cobalt monosilicide [P2_13, no. 198], randomly distributed B_Si substitutional defects, 12% of Si sites or 6.2 defects per 100 total sites, initial magnetic moments parallel
functional: r²SCAN on PBEsol geometries
remark: this functional tends to overestimate metals' moments
mean absolute value of the on-site magnetic moments m_i: 0.11 μB
highest absolute value of the atom-resolved magnetic moments m_i: 0.77 μB